We ran GGA-PBEsol on EuZn2Ga2 intermetallic in P4/nmm and found that its volume is 18.6 Å3/atom. We ran HSE on a (101) film of WGe2 (about 12 Å thick, with Si for the outermost Ge) and found that its calculated E_gap is 0.00 eV. We ran r²SCAN on a neutral Sc vacancy (8-fold site) in Sc4AgZnGa2 in R-3m (32-atom cell) and found that its density of states within about 0.4 eV of the Fermi energy is 0.649 states/eV per atom. We ran AM05 on the (110) surface of Hf2CN in P4/nmm (6.8 Å film) and found that its density of states within about 0.2 eV of the Fermi energy is 0.212 states/eV per atom. We ran HSE06+D3(BJ) on a sheet of Nb2Se3 in P3m1 (2 layers) (remark: doubtful) and found that its work function φ is 5.32 eV. When the (100) surface of CaRh2Ge2 in P4/nmm (4.2 Å film) is calculated with r2SCAN+SOC (remark: doubtful: it includes the strain energy of another functional's geometry), the surface formation energy is 1.23 J m-2. We ran optB88-vdW on CdPb2S2Se in P1 (remark: doubtful: it includes the strain energy of another functional's geometry) and found that its heat of formation is -0.68 eV/atom. We ran GGA-PBEsol on a neutral missing Cu atom (v(Cu)) in BaCuGa3 intermetallic in I4mm (supercell size: 25 atoms) and found that its density of states within about 0.4 eV of the Fermi energy is 0.451 states/eV per atom. When Ca3PdAg2 intermetallic in P4/mmm is calculated with LAK, the density of states within about 0.4 eV of the Fermi energy is 0.537 states/eV per atom. We ran HSE on the (11-20) surface plane of calcium plutonium oxide (CaPuO4) in R-3m (d_slab = 5.8 Å) and found that its net spin moment is 0.33 Bohr magnetons per atom. We ran optB88-vdW on a B2 AlOs(110) slab (d_slab = 10.6 Å) and found that its surface formation energy is 2.54 J m-2. We ran GGA-PBEsol on As at the S position (As(S)) (site 7 of 10) in tantalum sulfide (Ta3S5) in P1 (1 in every 20 substituted) and found that its ΔE_sub is 2.14 eV.